CdSb2 (#33) by PBEsol -> conduction-band effective mass 0.11 m_0